Simulation summary

## W substituting for Ni at the Σ5 (310)[001] symmetric tilt grain boundary in CsCl-type NiAl, 3.86 solute atoms per nm²
LAK + Landauer transport results
remark: the same calculation in r2SCAN missed its lab check on pure metals' clean boundaries; may not be converged
specific resistance added to the clean boundary's: 0.311 fΩ m²
specific resistance: 0.906 fΩ m²
mean electron reflection probability: 47.5 %
Landauer conductance per area: 0.5241 ×10¹⁵ S/m²

## Cu at the symmetric Σ9 (114)[1-10] tilt GB in Mo (bcc), solute in place of Mo, solute density per area 2.37 nm⁻²
r²SCAN + Landauer transport results
remark: this method missed its lab check on pure metals' clean boundaries; may not be converged
specific resistance added to the clean boundary's: -0.067 fΩ m²
specific resistance: 0.824 fΩ m²
mean electron reflection probability: 50.3 %
Landauer conductance per area: 0.6105 ×10¹⁵ S/m²

## Mn at the Σ11 [1-10] symmetric tilt grain boundary with (113) boundary plane in fcc Cu, solute in place of Cu, solute density per area 4.72 nm⁻²
LDA + Landauer transport results
remark: the same calculation in r2SCAN missed its lab check on pure metals' clean boundaries; what a magnetic solute adds depends strongly on the functional; may not be converged
specific resistance added to the clean boundary's: 0.22 fΩ m²
specific resistance: 0.283 fΩ m²
mean electron reflection probability: 24.4 %
Landauer conductance per area: 0.8598 ×10¹⁵ S/m²

## N at the (10-12)[1-210] symmetric tilt boundary in hexagonal close-packed Ru, at interstitial sites, 2.92 atoms nm⁻² of solute
PBEsol + Landauer transport results
remark: the same calculation in r2SCAN missed its lab check on pure metals' clean boundaries; may not be converged
specific resistance added to the clean boundary's: -0.016 fΩ m²
specific resistance: 0.528 fΩ m²
mean electron reflection probability: 47.7 %
Landauer conductance per area: 0.9041 ×10¹⁵ S/m²

## W at the Σ11 (113)[1-10] symmetric tilt grain boundary in fcc Rh, substituting for Rh, 1.19 solute atoms per nm²
r²SCAN + Landauer transport results
remark: this method missed its lab check on pure metals' clean boundaries; the solute hardly binds there; the solute's site lies off the boundary plane; may not be converged
specific resistance added to the clean boundary's: 0.054 fΩ m²
specific resistance: 0.248 fΩ m²
mean electron reflection probability: 36.9 %
Landauer conductance per area: 1.490 ×10¹⁵ S/m²